Calculated properties

| Compound | System | Theory | Remark | Result |
|---|---|---|---|---|
| Al(CH₂CHCH₂)(C₂H₅) on Al-terminated Ni₂Al₃(101̄1) | - | optB88-vdW//rev-vdW-DF2 | the same calculation in rev-vdW-DF2 missed its lab check | formation energy w.r.t. Al(s) + CH₄(g) + H₂(g) 2.61 eV |
| fluorinated wurtzite ZnO (101̄0) surface with an F coverage of 11.9 nm⁻² | ligand transfer F* + CH3COCl → Cl* + CH3COF, which hands Cl to a top Zn atom (originally bonded to 4 F and 1 O), surface area of 1.34 nm² per cell | rev-vdW-DF2//r2SCAN+rVV10 | not checked against measurements; the surface is metastable, as it has a lower form | lowest bound-state energy found, referenced to the separated reactants -1.15 eV; ΔE_rxn from the most strongly bound state found to the separated products 0.52 eV |
| added La atom in a-HfSiO₄ | +3 charge state, average over supercells | r2SCAN+rVV10 on r2SCAN geometries | not checked against measurements; a learned potential made the glass; a lower path may be missing; the glass settles at the lowest site, which raises the barrier | activation barrier for moving 10 Å from the ground-state site 3.28 eV |
| isolated Sn atom on a single WS₂ layer | - | transition-state theory on PBEsol with r2SCAN+rVV10's prefactor | the same calculation in r2SCAN+rVV10 missed its lab check on barriers | hopping rate per path in the easiest direction at 25 °C 1.5e+08 s⁻¹; hopping rate per path in the easiest direction at 100 °C 9.4e+08 s⁻¹; hopping rate per path in the easiest direction at 250 °C 7.5e+09 s⁻¹; hopping rate per path in the easiest direction at 400 °C 2.4e+10 s⁻¹ |